Ge(110), with one H on each top Ge atom, etch step (*Ge)(*GeH)2GeBr + Br(g) → (*GeH)2GeBr2 + *Ge• (Br• breaking the Ge-Ge back bond), 1.36 nm² cell; r²SCAN+rVV10; length of the newly formed Ge-Br bond in the product: 2.34 angstrom